First-principles data

Q: What does r²SCAN give for an O atom (bonded to 2 In and 2 Zn; 2.78 Å from the defect) at an O vacancy holding two H (charge 0; as two H on metals; the missing O was bonded to 2 In and 1 Zn; nearest metals Zn at 1.9 Å, In at 2.0 Å, In at 2.1 Å, In at 3.1 Å and In at 3.4 Å) in In-Zn-O in the amorphous phase (In:Zn at. ratio 1:1) (remark: such values missed their lab check; a learned potential made the glass; includes a lasting rearrangement of the glass)?
A: The quadrupole coupling C_Q of ¹⁷O is 2.13 MHz and the field-gradient asymmetry η is 0.31.

Q: What does scalar-relativistic MP2 give for the isolated neutral Co–Pt diatomic system (CM-frame energies, classical scattering off the repulsive wall of the lowest electronic state found) (remark: not checked against measurements; less sure, as one determinant describes the pair poorly)?
A: The momentum-transfer cross section (at 100 eV) is 4.14 Å².